| Crystal | Symmetry | Theory | Remark | Energy of mixing from SnAs and YAs in the Fm-3m structure [meV/atom] |
|---|---|---|---|---|
| tetragonal YSnAs2 | P4/mmm | OFR2 | doubtful: it includes the strain energy of another functional's geometry | 98.09 |